| Crystal | Space group | Functional | Remark | Energy of mixing from AlBNAs and GaBNAs in the P-6m2 structure [meV/atom] |
|---|---|---|---|---|
| Ga$_{3}$AlB$_{4}$N$_{4}$As$_{4}$ | P-6m2, #187 | PBE+D3(BJ) | doubtful: the cell and its end members may not have kept one structure | -0.912 |